Computed values

Crystal & Symmetry & Functional & Remark & Excess enthalpy over a mechanical mixture of Amm2 Pb$_2$ZrTiO$_6$ and Amm2 Pb$_2$HfTiO$_6$ [meV per atom] \\
\hline
Ti$_2$ZrHfPb$_4$O$_{12}$ & Imm2 & r²SCAN & doubtful: it includes the strain energy of another functional's geometry & 0.108 \\